Calculated properties

trigonal KPuSnF6 (P3, No. 143); r2SCAN+U; mean Bader effective charge QB of K: 0.89 e; mean Bader effective charge QB of Pu: 2.36 e; mean Bader effective charge QB of Sn: 1.63 e; mean Bader effective charge QB of F: -0.81 e
tetragonal HfCrSi (P4/nmm, No. 129); r2SCAN; mean Bader effective charge QB of Hf: 1.39 e; mean Bader effective charge QB of Cr: 0.37 e; mean Bader effective charge QB of Si: -1.75 e